When an O atom (bonded to 1 In, 1 Ga and 1 Zn; to 2 In, 1 Ga and 1 Zn without the defect; 2.36 Å from the defect) at an O vacancy holding two H (charge +2; as one H on metal and a hydroxyl; the missing O was bonded to 2 Ga and 1 Zn; nearest metals Ga at 1.8 Å, Zn at 1.9 Å, Ga at 2.4 Å, In at 2.8 Å and Zn at 3.6 Å) in amorphous InGaZnO₄ cooled from the melt at 270 K/ps is calculated with HSE06 on r2SCAN geometries (remark: such values missed their lab check; a learned potential made the glass; includes a lasting rearrangement of the glass), the ¹⁷O NMR quadrupolar coupling parameter C_Q is 4.39 MHz.